Within TASK, SnC6Si (space group I-4) is found to have a strong optical absorption onset E_onset at 10 μm⁻¹ of 4.176 eV, a reflectivity at 589 nm of 23.78 %, a n at 589 nm of 2.904, a k at 589 nm of 0.016, a n at 193 nm of 3.815 and a k at 193 nm of 1.569.
Within mBJ, BeGeP₂ (space group Fdd2) is found to have a strong optical absorption onset E_onset at 10 μm⁻¹ of 3.291 eV, a reflectivity at 589 nm of 27.44 %, a n at 589 nm of 3.200, a k at 589 nm of 0.000, a n at 193 nm of 1.948 and a k at 193 nm of 2.934.
Na₂Te₂AsPO₁₀ (space group P1) was studied in r2SCAN-L, where its strong optical absorption onset E_onset at 10 μm⁻¹ equals 4.096 eV, its reflectivity at 589 nm equals 11.23 %, its n at 589 nm equals 2.008, its k at 589 nm equals 0.000, its n at 193 nm equals 1.810 and its k at 193 nm equals 1.090.
CaAg₂GeS₄ (space group I222) was studied in HSE06, where its strong optical absorption onset E_onset at 10 μm⁻¹ equals 3.670 eV, its reflectivity at 589 nm equals 17.97 %, its n at 589 nm equals 2.472, its k at 589 nm equals 0.006, its n at 193 nm equals 2.492 and its k at 193 nm equals 1.406.
AgH₄WNS₄ (space group I4̄) was studied in r2SCAN+D3(BJ), where its strong optical absorption onset E_onset at 10 μm⁻¹ equals 2.177 eV, its reflectivity at 589 nm equals 30.08 %, its n at 589 nm equals 3.416, its k at 589 nm equals 0.206, its n at 193 nm equals 1.831 and its k at 193 nm equals 1.141.
Within mTASK, Na₃AsS₄ (sodium thioarsenate) (space group Pmn2₁) is found to have a strong optical absorption onset E_onset at 10 μm⁻¹ of 4.412 eV, a reflectivity at 589 nm of 7.610 %, a n at 589 nm of 1.762, a k at 589 nm of 0.000, a n at 193 nm of 2.501 and a k at 193 nm of 0.648.
Al₆As₅N (space group P31m) was studied in SG4, where its strong optical absorption onset E_onset at 10 μm⁻¹ equals 2.588 eV, its reflectivity at 589 nm equals 34.43 %, its n at 589 nm equals 3.836, its k at 589 nm equals 0.117, its n at 193 nm equals 1.247 and its k at 193 nm equals 2.587.
Within LAK, Si2As2O (space group Cmc21) is found to have a strong optical absorption onset E_onset at 10 μm⁻¹ of 2.872 eV, a reflectivity at 589 nm of 26.29 %, a n at 589 nm of 3.103, a k at 589 nm of 0.054, a n at 193 nm of 1.866 and a k at 193 nm of 2.062.